Computed values

compound  symmetry  case  method  atomic volume [Å^3/atom]
Hf4CN3  C2/m  C2/m order with 38% unlike pairs  PET-OMAD-S (machine-learned potential)  11.6